PBE predicts that Sc5GaN6 (C2/m) has a minimum first-shell coordination distance d_min of Sc of 2.228 Å and a longest Sc bond length in the first coordination shell of 2.282 Å.